Computed values

Ge(001)-(2×1):Cl, reaction Si2H6(g) + Cl* → SiH3* + SiH3Cl(g) (exchange with a surface group; the two bonds swap partners) at a surface Sn atom next to Ge, surface supercell of 2.56 nm²
functional: rev-vdW-DF2//r2SCAN+rVV10
remark: not checked against measurements
adsorption energy before reaction (negative if bound): -0.28 eV
reaction energy after desorption of the gaseous product, relative to the separated reactants: -0.68 eV
pre-desorption reaction energy, from separated reactants to adsorbed products: -0.69 eV
desorption energy of the gaseous product: 0.01 eV

α-cristobalite SiO2(101) surface with 4.9 single silanol groups/nm², reaction O-Si(OEt)3* + N2H4 → O-Si(OEt)2(NHNH2)* + EtOH (co-reactant's ligand exchange; following O-H* + Si(OEt)4 → O-Si(OEt)3* + EtOH; the grafted Si is bonded to one O of the surface), simulation cell of area 1.63 nm²
functional: rev-vdW-DF2//r2SCAN+rVV10
remark: not checked against measurements
reactant adsorption energy (negative if bound): -0.87 eV
ΔE from infinitely separated reactants to infinitely separated products: 0.51 eV
E_rxn at the preferred site among those considered (non-interacting reactants to non-interacting products): 0.35 eV
pre-desorption reaction energy E_rxn (vs. separated reactants): -0.08 eV
desorption energy of the gas-phase product: 0.60 eV

hydroxylated α-Al2O3(0001) surface bearing 15.3 bridging OH per nm², reaction O-H* + SiH2(NMe2)2 → O-SiH2(NMe2)* + HNMe2 (first ligand exchange), simulation cell of area 1.37 nm²
functional: RPBE//r2SCAN+rVV10
remark: not checked against measurements
reactant adsorption energy (negative if bound): 0.62 eV
ΔE from infinitely separated reactants to infinitely separated products: 0.13 eV
E_rxn at the preferred site among those considered (non-interacting reactants to non-interacting products): -0.20 eV
pre-desorption reaction energy E_rxn (vs. separated reactants): 0.18 eV
desorption energy of the gas-phase product: -0.05 eV

Pt(111) at zero adsorbate coverage, etch step CF4(g) → CF3 (on 1 Pt) + F (on 1 Pt) (CF4 breaking its C-F bond), cell area 1.07 nm²
functional: r2SCAN+rVV10
remark: not checked against measurements; its electronic state is in doubt
adsorption energy before reaction (negative if bound): -0.27 eV
reaction energy relative to the separated reactants: 0.11 eV

(110) face of GaAs with no preadsorbed species, etch step CHF3(g) → CHF2 (on 1 As) + F (on 1 Ga) (CHF3 breaking its C-F bond), in-plane cell area of 1.35 nm²
functional: RPBE//r2SCAN+rVV10
remark: not checked against measurements
reactant adsorption energy (negative if bound): 0.10 eV
product energy relative to the separated reactants: -0.06 eV

hydroxylated β-Ga2O3(010), with 5.8 terminal OH and 5.8 bridging OH per nm², reaction O-ZnMe* + H2O → O-Zn(OH)* + CH4 (co-reactant's ligand exchange; following O-H* + ZnMe2 → O-ZnMe* + CH4; the grafted Zn is bonded to one O and two OH of the surface), 1.37 nm² cell
functional: RPBE//r2SCAN+rVV10
remark: not checked against measurements
adsorption energy before reaction (negative if bound): -0.09 eV
reaction energy after desorption of the gaseous product, relative to the separated reactants: 0.28 eV
energy change from the separated reactants to the separated products, at the energetically preferred site found: -0.74 eV
pre-desorption reaction energy, from separated reactants to adsorbed products: 0.49 eV
desorption energy of the gaseous product: -0.21 eV

α-AlF3(01-12) with an added AlF3 monomer, ligand transfer F* + Al(NMe2)3 → NMe2* + AlF(NMe2)2, which hands NMe2 to the added Al atom (originally bonded to 5 F), cell area 1.92 nm²
functional: r2SCAN+rVV10
remark: not checked against measurements
adsorption energy before reaction (negative if bound): -3.02 eV
reaction energy from the separated reactants to the separated products, in the surface's lowest form found: -0.80 eV

Ge(111) covered by 1 ML H (one per top Ge atom), etch step (*Ge)3Ge(OCH3) + HF(g) → (*Ge)2GeF(OCH3) + *GeH (HF breaking the Ge-Ge back bond), cell area 1.25 nm²
functional: r2SCAN+rVV10
remark: not checked against measurements
adsorption energy before reaction (negative if bound): -0.57 eV
reaction energy relative to the separated reactants: 0.27 eV